DFT results

freestanding HfO<sub>2</sub> membrane with (111) faces and 2 cation layers, derived from the polar oIII polymorph (Pca2_1), P ∥ c, 4 × (O → 2 F) per face, 45 Å² cell by HSE06 on r2SCAN+rVV10 geometries (remark: not checked against measurements) -> ΔE<sub>bulk</sub> of the parent phase relative to the m-phase (P21/c) 72.4 meV per cation